Calculated properties

Within DFT-r2SCAN, Pd migration by the interstitial mechanism in WSi2 (I4/mmm) is found to have a magnetic moment of Pd at the transition state of 0 μ_B, a V_rel (saddle point) of 28.2 Å^3, a d_min(Pd-Si) at the TS of 2.13 Å and a d_min(Pd-W) at the TS of 2.48 Å.